First-principles data

Compound	Case	Theory	Remark	ΔΔE_TS (covered − clean, each vs. gas phase) [eV]
reaction Ru(C2H5)Cp(CO)2* → RuCp(CO)2* + C2H5* on Ru(0001) precovered with 10.1 O per nm²	1.59 nm² cell	optB88-vdW//rev-vdW-DF2	the same calculation in rev-vdW-DF2 missed its lab check on clean surfaces' barriers; it binds differently on the clean surface	1.62
the reaction MoOCl4* → MoOCl3* + Cl* on Mo(110) precovered with 5.3 O per nm²	1.12 nm² cell	rev-vdW-DF2	this method missed its lab check on clean surfaces' barriers; the layer rearranges into a higher form than its reference, and a lower one may exist; the clean surface's value is doubtful	1.13